| Crystal | Case | Method | Remark | E_seg,min (from a substitutional site in bulk CuAl2, negative if bound) [eV] |
|---|---|---|---|---|
| In substituting for Cu at the Σ5 (310)[001] symmetric tilt grain boundary in θ-CuAl2 | one solute atom per 0.91 nm² | DFT-PBEsol | not checked against measurements | -0.20 |